First-principles data

1. FePd3Al4 [#123]: DFT (PBEsol) density of states within about 0.2 eV of the Fermi level 0.373 states/eV per atom, shear modulus (Hill average) 77.79 GPa, Young's modulus (Hill average) 203.5 GPa, elastic constant C11 252.6 GPa, elastic constant C12 133.2 GPa, elastic constant C13 144.9 GPa
2. Ti3Zn2Ga [#123]: vdW-DF3-opt2 volume 15.1 Å³ per atom
3. HIrSSe [#160]: DFT (PBEsol) bulk modulus 54 GPa
4. Ba2MgTe2Cl2 [#139]: DFT (PBEsol) (remark: without LO-TO splitting) top optical phonon 246 cm⁻¹